First-principles data

Calculations on orthorhombic SnPbCu2SeTe3 (Ama2, orthorhombic) with PET-OMat-S (machine-learned potential) yield a lowest optical phonon at the zone centre (negative if imaginary) of 11.11 cm⁻¹. Calculations on tetragonal Ni3CoFe6 (P4mm, tetragonal) with SevenNet-l3i5 (machine-learned potential) yield a lowest optical phonon at the zone centre (negative if imaginary) of 65.06 cm⁻¹. Calculations on CdPb4S3Se2 (I4/mmm) with PET-OMAD-S (machine-learned potential) yield a lowest optical phonon at the zone centre (negative if imaginary) of -71.36 cm⁻¹. With SevenNet-l3i5+D3(BJ) (machine-learned potential), we obtain for rhombohedral ZrPbSc2O6 (R3, rhombohedral) a lowest optical phonon at the zone centre (negative if imaginary) of 85.97 cm⁻¹.